r2SCAN meta-GGA gives a substitutional chlorine impurity at the phosphorus site in Ti5SbP2 [I4/mcm, tetragonal] (25% Cl doping) a density of states within about 0.4 eV of the Fermi level of 0.564 states/eV per atom. r2SCAN meta-GGA gives a substitutional indium impurity at the tin site (11-fold site) in LaRhSn5 [P4/mmm, tetragonal] (1 out of 20) (remark: doubtful: the cells may differ in a second way, such as a distortion that only some of them made, so their differences needn't come from the stated change) a density of states within about 0.4 eV of the Fermi level of 0.411 states/eV per atom. r²SCAN+rVV10 gives FeNi4 [R-3m] a density of states within about 0.4 eV of the Fermi level of 1.001 states/eV per atom, a spin polarisation near the Fermi level of -72.05 % and a largest spin moment on one atom of 2.888 μB. mBEEF predicts that a substitutional tungsten impurity at the scandium site (next to 8 Sc and 4 Y) in Y2Sc3 [I4/mmm, tetragonal] (1 out of 15) has a density of states within about 0.4 eV of the Fermi level of 1.558 states/eV per atom. r2SCAN meta-GGA predicts that neutral titanium on the aluminum site in TiCu2Al [P6_3/mmc, hexagonal] (32-atom host supercell) has a density of states within about 0.4 eV of the Fermi level of 0.529 states/eV per atom. HSE06 hybrid DFT gives MgScIr4Ga2 [P4/mmm, tetragonal] a density of states within about 0.4 eV of the Fermi level of 0.159 states/eV per atom. DFT-LDA predicts that a substitutional hafnium impurity at the cobalt site in Heusler TiCo2Al (1 out of 16) has a density of states within about 0.4 eV of the Fermi level of 0.848 states/eV per atom, a spin polarisation near the Fermi level of 6.49 %, a net spin moment of the cell of 5.175 μB and a largest spin moment on one atom of 0.452 μB. DFT (PBEsol) predicts that a substitutional cadmium impurity at the iron site in iron disilicide [P4/mmm, tetragonal] (1 out of 8) has a density of states within about 0.4 eV of the Fermi level of 0.448 states/eV per atom, a spin polarisation near the Fermi level of 18.64 %, a net spin moment of the cell of 2.327 μB and a largest spin moment on one atom of 0.451 μB. r2SCAN meta-GGA gives a neutral N interstitial in Pt2SnBi [P-6m2] (32-atom cell) a density of states within about 0.4 eV of the Fermi level of 0.389 states/eV per atom. HSE06 hybrid DFT gives neutral platinum on the aluminum site (next to 6 Al, 6 Ni and 2 Pt) in PtNi5Al6 [Pmmm, orthorhombic] (24-atom host supercell) a density of states within about 0.4 eV of the Fermi level of 0.329 states/eV per atom. OFR2 predicts that a substitutional iron impurity at the cobalt site in MgLa4Co [F-43m, cubic] (1 out of 4) has a density of states within about 0.4 eV of the Fermi level of 1.151 states/eV per atom. rVV10 predicts that a substitutional chlorine impurity at the selenium site (site 4 of 4) in Pt3TeSSe4 [P3m1, trigonal] (1 out of 16) has a density of states within about 0.4 eV of the Fermi level of 0.339 states/eV per atom. r2SCAN meta-GGA gives MgTi2FeIr2Ga2 [P-4m2] a density of states within about 0.4 eV of the Fermi level of 0.532 states/eV per atom, a spin polarisation near the Fermi level of 2.08 % and a largest spin moment on one atom of 2.093 μB. r2SCAN meta-GGA predicts that LaZn3In [C2/m, monoclinic] has a density of states within about 0.4 eV of the Fermi level of 0.424 states/eV per atom. DFT (PBEsol) predicts that a substitutional sodium impurity at the titanium site in D019 Ti3In (16.7% Na doping) has a density of states within about 0.4 eV of the Fermi level of 1.325 states/eV per atom. v2-sregTM predicts that La2Y3ScTe6 [P-1, triclinic] has a density of states within about 0.4 eV of the Fermi level of 0.697 states/eV per atom.